First-principles data

LaBi$_2$ (Cmce), Zr$_{La}$, substituted fraction x = 1/8
functional: rev-vdW-DF2
substitution energy: 1.95 eV

Ga2AlP2As (I-4m2), (100) surface, 3.9 Å film
functional: HSE06@PBE
ionization potential: 5.89 eV

Ta3V (P2/m), neutral V-on-Ta antisite (14-fold site), under -0.8% of biaxial strain in the (001) plane ({211} on the underlying cubic axes), 32-atom cell
functional: r2SCAN+SOC
density of states within about 0.4 eV of the Fermi level: 1.345 states/eV per atom

MnNbO$_4$ (I$\bar{4}$m2), (100) face, 3.9-Å-thick slab
functional: PBE
largest spin moment on one atom: 3.089 μB

Y2O3 (P-421c), (001) surface, 11.7 Å film
functional: SCAN
ionization potential: 4.19 eV

4H-SnS$_2$, freestanding sheet, 1-layer
functional: PBE+D3
ionization potential: 6.75 eV
expt.: SnS2 (P-3m1): ionisation energy = 6.44 eV (single crystal, 300 K, slight surface contamination, possible band bending, XPS)

AuSbTe$_2$ (R3m)
functional: PET-MAD-S 1.6 (machine-learned potential)
formation energy: -0.06 eV/atom

Ga3AsN2 (Cmc21), neutral Ga vacancy (3-fold site), 36-atom cell
functional: r2SCAN+D3(BJ)
net spin moment of the cell: 1 μB
largest spin moment on one atom: 0.348 μB

Ga$_2$NP (P3m1), (11$\bar{2}$0) face, 5.3-Å-thick slab
functional: PW91
remark: doubtful: it includes the strain energy of another functional's geometry
surface energy: 0.66 J/m2

SnGe$_2$SeTe$_2$ (Cm)
functional: PBE
volume: 28.0 Å³/atom

Ti$_2$NP (R$\bar{3}$m), (11$\bar{2}$0) face, 9.5-Å-thick slab
functional: PBE
work function: 4.02 eV

TaAsP (C2/m), (100) surface, 4.0 Å film
functional: PET-OMat-S (machine-learned potential)
surface energy: 0.90 J/m2

Pb$_4$SiGe (P4/mmm), (101) face, 8.3-Å-thick slab
functional: PW91
remark: doubtful: it includes the strain energy of another functional's geometry
surface energy: 0.35 J/m2

K$_2$AlBZrO$_6$ (R3m)
functional: PBEsol
remark: doubtful
hole mass (harmonic mean over directions): 1.785 m_e

LaZnSbO (P4/nmm), neutral Zn vacancy, 32-atom cell, from the pure elements
functional: r2SCAN
remark: doubtful
formation energy: 0.53 eV

trigonal Te (P3121), (10-11) surface, 11.6 Å film
functional: TPSS
remark: doubtful: it includes the strain energy of another functional's geometry
surface energy: 0.46 J/m2